compound & space group & functional & result \\
\hline
Mn2FeGe5 & P-4n2 & DFT (r2SCAN) & number of electrons in occupied 4p states per Ge atom 2.7; occupied Ge 4p band center relative to the Fermi level -4.35 eV \\
La4FeRu3As4O4 & P-42m & DFT (r2SCAN) & number of electrons in occupied 4d states per Ru atom 7.4; occupied Ru 4d band center relative to the Fermi level -2.61 eV; number of electrons in occupied 4s states per As atom 1.6; occupied As 4s band center relative to the Fermi level -11.77 eV; number of electrons in occupied 4p states per As atom 3.5; occupied As 4p band center relative to the Fermi level -3.96 eV \\
Y3Co2Al5 & P4/mbm & DFT (r2SCAN) & number of electrons in occupied 4d states per Y atom 2.2; occupied Y 4d band center relative to the Fermi level -2.15 eV; number of electrons in occupied 3d states per Co atom 8.0; occupied Co 3d band center relative to the Fermi level -1.50 eV; number of electrons in occupied 3p states per Al atom 2.3; occupied Al 3p band center relative to the Fermi level -2.74 eV \\
Cu3CrSe4 & I-42m & DFT (r2SCAN) & number of electrons in occupied 3d states per Cu atom 9.6; occupied Cu 3d band center relative to the Fermi level -2.23 eV; number of electrons in occupied 3d states per Cr atom 4.8; occupied Cr 3d band center relative to the Fermi level -2.24 eV; number of electrons in occupied 4p states per Se atom 4.7; occupied Se 4p band center relative to the Fermi level -3.31 eV \\
KAgHgCl4 & P2_1/m & r²SCAN+rVV10 & number of electrons in occupied 3p states per Cl atom 5.6; Cl 3p-band center vs. VBM (occupied states) -2.10 eV \\
ZrRhAu2 & I4/mmm & DFT (r2SCAN) & number of electrons in occupied 4d states per Zr atom 3.0; occupied Zr 4d band center relative to the Fermi level -3.43 eV; number of electrons in occupied 4d states per Rh atom 8.5; occupied Rh 4d band center relative to the Fermi level -2.58 eV; number of electrons in occupied 5d states per Au atom 9.6; occupied Au 5d band center relative to the Fermi level -5.44 eV \\
YHf2Sn & Cmcm & DFT (r2SCAN) & number of electrons in occupied 4d states per Y atom 1.9; occupied Y 4d band center relative to the Fermi level -1.78 eV; number of electrons in occupied 5d states per Hf atom 3.0; occupied Hf 5d band center relative to the Fermi level -1.61 eV; number of electrons in occupied 5s states per Sn atom 1.3; occupied Sn 5s band center relative to the Fermi level -7.62 eV \\
Ti4Ni15Zn & P4/mmm & DFT (r2SCAN) & number of electrons in occupied 3d states per Ti atom 3.0; occupied Ti 3d band center relative to the Fermi level -2.84 eV; number of electrons in occupied 3d states per Ni atom 8.9; occupied Ni 3d band center relative to the Fermi level -2.13 eV; number of electrons in occupied 3d states per Zn atom 10; occupied Zn 3d band center relative to the Fermi level -7.22 eV \\
Ni(O2)F & C2221 & r²SCAN+U & number of electrons in occupied 3d states per Ni atom 8.1; occupied Ni 3d band center relative to the Fermi level -3.75 eV; number of electrons in occupied 2p states per O atom 4.2; occupied O 2p band center relative to the Fermi level -5.15 eV; number of electrons in occupied 2p states per F atom 5.7; occupied F 2p band center relative to the Fermi level -4.34 eV \\
LaVF5 & C2/c & r²SCAN+U & number of electrons in occupied 5d states per La atom 0.9; La 5d-band center vs. VBM (occupied states) -7.04 eV; number of electrons in occupied 4f states per La atom 0.2; La 4f-band center vs. VBM (occupied states) -6.26 eV; number of electrons in occupied 3d states per V atom 3.4; V 3d-band center vs. VBM (occupied states) -0.96 eV \\
Y2ScHfAs4 & P2/m & DFT (r2SCAN) & number of electrons in occupied 4d states per Y atom 2.1; number of electrons in occupied 3d states per Sc atom 1.8; occupied Sc 3d band center relative to the Fermi level -2.95 eV; number of electrons in occupied 5d states per Hf atom 2.8; number of electrons in occupied 4s states per As atom 1.5; occupied As 4s band center relative to the Fermi level -11.35 eV \\
ThRh2Si2 & I4/mmm & DFT (r2SCAN) & number of electrons in occupied 3p states per Si atom 2.7; occupied Si 3p band center relative to the Fermi level -3.90 eV \\